* hydroxylated m-HfO$_2$($\bar{1}$11) (terminal OH: 2.3 nm⁻², bridging OH: 2.3 nm⁻²) with 3.1 nm⁻² F replacing OH, recoil ejection of F from the surface, kick along the outward normal to the F atom, which has 2 F-Hf bonds to the surface and lies 1.11 Å below the highest atom, 1.31 nm² cell at 0 K: r2SCAN molecular dynamics (remark: not checked against measurements; the fragment may still share charge with the slab where its flight was stopped) estimated asymptotic outward kinetic energy of F for an initial recoil energy of 8.337 eV 0.08 eV
* initially bare cubic TaN(100), then modified (added F: 7.8 per nm²), recoil ejection of F from the surface, kick along the outward normal to the F atom, which has 1 F-Ta bond to the surface and is outermost, 0.77 nm² cell at 0 K: r2SCAN molecular dynamics (remark: not checked against measurements; r2SCAN probably overstates the slab's magnetism) estimated asymptotic outward kinetic energy of F for an initial recoil energy of 6.18 eV 0.16 eV, estimated asymptotic outward kinetic energy of F for an initial recoil energy of 8.732 eV 2.71 eV